At the DFT (r2SCAN) level, a neutral calcium vacancy (V_Ca) in sodalite-type Al₆Ca₄O₁₂Te (μ_Ca at the Ca-rich limit) shows an E_f (unrelaxed) of 9.72 eV and a net magnetic moment change Δμ of 0.0 μB. According to DFT (r2SCAN), a neutral nitrogen vacancy (V_N) in Ca₂Ba₃Si₂N₆ (C2/c) (8f position, fractional coordinates 0.17, 0.1, 0.66, nitrogen-rich environment) has an E_f (unrelaxed) of 3.67 eV and a net magnetic moment change Δμ of 1 μB. According to DFT (r2SCAN), a neutral O vacancy in Lu4Hf3O12 (P-1) (site 2i at 0.17 0.43 0.57, O-rich) has an E_f (unrelaxed) of 6.86 eV and a net magnetic moment change Δμ of 0.0 μB. According to DFT (r2SCAN), a neutral tin vacancy (V_Sn) in SnFe₆Sc₁₂ (Im3̄) (μ_Sn at the Sn-rich limit) has an E_f (unrelaxed) of 4.21 eV and a net magnetic moment change Δμ of -1.5 μB. According to DFT (r2SCAN), a neutral boron vacancy (V_B) in AlB2-type YB₂ (μ_B at the B-rich limit) has an E_f (unrelaxed) of 3.72 eV. At the r2SCAN+rVV10 level, a neutral barium vacancy (V_Ba) in Ba₅P₄ (Cmce) (Wyckoff 4a, (x, y, z) = (0, 0, 0), Ba-rich chemical potentials) shows an E_f (unrelaxed) of 3.99 eV and a net magnetic moment change Δμ of 0.0 μB. At the DFT (r2SCAN) level, a neutral Ta vacancy in Li8TaNb7O24 (R3) (Ta-rich) shows an E_f (unrelaxed) of 20.39 eV and a net magnetic moment change Δμ of 1 μB. At the DFT (r2SCAN) level, a neutral Ta vacancy in Ti3TaN4 (Pm-3m) (Ta-rich) shows an E_f (unrelaxed) of 2.02 eV and a net magnetic moment change Δμ of 0.0 μB. At the DFT (r2SCAN) level, a neutral sulfur vacancy (V_S) in Cu₅Si₂S₇ (Cc) (Wyckoff 4a, (x, y, z) = (0.04, 0.33, 0.8), S-rich chemical potentials) shows an E_f (unrelaxed) of 3.47 eV and a net magnetic moment change Δμ of 0.0 μB. According to DFT (r2SCAN), a neutral O vacancy in Sr5Ga6O14 (P21/c) (site 4e at 0.23 0.58 0.65, O-rich) has an E_f (unrelaxed) of 5.20 eV and a net magnetic moment change Δμ of 0.0 μB. According to DFT (r2SCAN), a neutral calcium vacancy (V_Ca) in CaGe₄O₉ (C2) (μ_Ca at the Ca-rich limit) has an E_f (unrelaxed) of 12.32 eV and a net magnetic moment change Δμ of 2 μB. According to DFT (r2SCAN), a neutral oxygen vacancy (V_O) in orthorhombic perovskite ZnGeO₃ (lattice site 8d, (x, y, z) = (0.19, 0.56, 0.68), μ_O at the O-rich limit) has an E_f (unrelaxed) of 5.02 eV and a net magnetic moment change Δμ of 0.0 μB. According to DFT (r2SCAN), a neutral platinum vacancy (V_Pt) in filled skutterudite Pt₄SrGe₁₂ (μ_Pt at the Pt-rich limit) (remark: ends as Ge on Pt's site beside a vacancy of Ge) has an E_f (unrelaxed) of 3.52 eV and a net magnetic moment change Δμ of 0.0 μB. According to DFT (r2SCAN), a neutral iridium vacancy (V_Ir) in L12 Ir₃Ta (μ_Ir at the Ir-rich limit) has an E_f (unrelaxed) of 3.40 eV and a net magnetic moment change Δμ of 0.0 μB. According to DFT (r2SCAN), a neutral oxygen vacancy (V_O) in chopinite Mg₃P₂O₈ (in the oxygen-rich limit, 4e position at fractional coordinates 0.44, 0.69, 0.82) has an E_f (unrelaxed) of 5.60 eV and a net magnetic moment change Δμ of 0.0 μB. According to DFT (r2SCAN), a neutral oxygen vacancy (V_O) in BiMg₂O₆P (Cmcm) (in the oxygen-rich limit, 8e position at fractional coordinates 0.17, 0, 0) has an E_f (unrelaxed) of 5.07 eV and a net magnetic moment change Δμ of 0.0 μB.